Calculated properties

crystal & space group & case & experimental value & functional & remark & result \\
\hline
Fe4Al9 & P4/mmm & - & - & r2SCAN meta-GGA & - & volumetric mass density 3.95 g/cm³; energy relative to competing phases 123 meV per atom; cohesive energy (E_coh) 4.04 eV atom⁻¹; DOS(EF) 0.37 per eV per atom \\
Cs3(CN)2Cl & P-3m1 & - & - & HSE06 hybrid DFT & - & calculated minimum direct energy gap 6.26 eV \\
Zr2MoN3 & Cmcm, no. 63 & - & - & r2SCAN meta-GGA & - & shear modulus of elasticity 170 GPa; E 424 GPa \\
BaMo2O7 & P2_1/c, no. 14 & no spin & - & r2SCAN meta-GGA & - & cell volume per atom 13.7 Å^3/atom \\
Cu3NiO4 & P-1, no. 2 & - & - & r2SCAN+U & - & max. atomic moment 1.63 μB; net magnetization 0.14 T \\
Sn5C & P-3m1, no. 164 & - & - & r2SCAN meta-GGA & - & volumetric mass density 5.15 g/cm³; energy relative to competing phases 58 meV per atom; cohesive energy (E_coh) 3.93 eV atom⁻¹; DOS(EF) 0.07 per eV per atom \\
Cr2MnGe & Ama2, no. 40 & - & - & r2SCAN meta-GGA & - & max. atomic moment 3.15 μB; net magnetization 0.60 T; spin polarization ratio at the Fermi energy (absolute value) 39 % \\
(10-12)-oriented YNi2 surface & P6_3/mmc, no. 194 & no spin & - & r2SCAN meta-GGA & - & surface energy γ 1.46 J/m^2 \\
In3AsS6 & P2_1/m, no. 11 & - & - & r2SCAN+rVV10 & - & formation enthalpy -0.60 eV atom⁻¹ \\
Be7O4N2 & P63/mmc & - & - & diffusion Monte Carlo on cohesion (with LDA's fixed nodes) & - & atomisation energy per atom calculated with diffusion QMC 5.73 eV atom⁻¹ \\
WFe4Be2Si & I4/mcm & - & - & r2SCAN meta-GGA & - & calculated energy band gap 0.00 eV \\
AlV2O4 & I4_1/amd, no. 141 & - & - & r2SCAN+U & - & shear modulus of elasticity 84 GPa; E 223 GPa \\
MgNb2Si & Fmm2 & - & - & r2SCAN meta-GGA & - & volumetric mass density 5.53 g/cm³; energy relative to competing phases 62 meV per atom; cohesive energy (E_coh) 5.24 eV atom⁻¹; DOS(EF) 0.58 per eV per atom \\
Nb2MoZn6 & I4/mmm, no. 139 & - & - & r2SCAN meta-GGA & - & formation enthalpy -0.04 eV atom⁻¹ \\
Y2CrMnC4 & Pmn2_1, no. 31 & - & - & r2SCAN meta-GGA & - & cell volume per atom 12.0 Å^3/atom \\
Ni11IrTa6Te12 & Cm, no. 8 & - & - & r2SCAN+rVV10 & - & formation enthalpy -0.39 eV atom⁻¹ \\
GeS2 & Cc, no. 9 & - & - & HSE06 hybrid DFT & relaxed again to an a axis 22% longer than its try's, with a line 71% as strong at 365 cm⁻¹ & position of the strongest Raman peak above 50 cm⁻¹ (HSE06) 55 cm-1 \\
Gd4Zr5O16 & P-1, no. 2 & - & - & the learned potential PET-OMATPES, at its own relaxed structure and not DFT's & - & equilibrium volume predicted by a machine-learned interatomic potential 12.92 Å^3/atom; MLIP formation energy (MLIP-relaxed structures) -3.746 eV atom⁻¹; ΔE_MLIP vs. competing phases (all phases MLIP-relaxed) 24 meV per atom \\
FrAcPo2 & P6_3/mmc, no. 194 & - & - & r2SCAN+rVV10 & - & magnetization M 0.00 μ_B/atom \\
B2O2S & P1, no. 1 & - & - & r2SCAN+rVV10 & - & cell volume per atom 13.6 Å^3/atom \\
NiMnTi2N4 & Pmmn, no. 59 & - & - & r2SCAN meta-GGA & - & cell volume per atom 10.9 Å^3/atom \\
Mg2Sc2Se5 & C2/m, no. 12 & - & - & r2SCAN+rVV10 & - & cell volume per atom 22.5 Å^3/atom \\
Cr2Mn2Fe2Si5 & Ibam, no. 72 & - & - & GGA-PBEsol & - & max. atomic moment 1.04 μB; net magnetization 0.00 T; spin polarization ratio at the Fermi energy (absolute value) 0.00 % \\
CoPd5Sb3 & Amm2, no. 38 & - & - & r2SCAN meta-GGA & - & magnetization M 0.00 μ_B/atom \\
Bi2Co2O5 & Pc & - & - & r2SCAN+U+rVV10 & - & magnetization M 0.00 μ_B/atom \\
TaO2 & Fm-3m, no. 225 & - & - & r2SCAN meta-GGA & - & magnetization M 0.33 μ_B/atom \\
FeScTiO5 & P2_1/c, no. 14 & - & - & r2SCAN+U & - & max. atomic moment 3.91 μB; net magnetization 0.00 T; min(E_non-FM) − EFM -119.2 meV per magnetic atom \\
Sr3La2As4 & P1, no. 1 & - & - & r2SCAN meta-GGA & - & cell volume per atom 34.2 Å^3/atom \\
Sn & P6/mmm, no. 191 & - & Sn (white tin, I41/amd): density = 7.3 g/cm³ (293 K) & r2SCAN+U+rVV10 & - & volumetric mass density 7.29 g/cm³; DOS(EF) 0.464 per eV per atom \\
GeO & Pca2_1, no. 29 & - & GeO (phase not stated): formation enthalpy = -261.9 kJ/mol (298 K) & r2SCAN+rVV10 & - & formation enthalpy -1.26 eV atom⁻¹ \\
NaSrAuHgAs2 & P3m1, no. 156 & - & - & r2SCAN+rVV10 & - & bulk modulus 51 GPa \\
SrGa2GeN4 & P2_1, no. 4 & - & - & r2SCAN meta-GGA & - & formation enthalpy -0.50 eV atom⁻¹ \\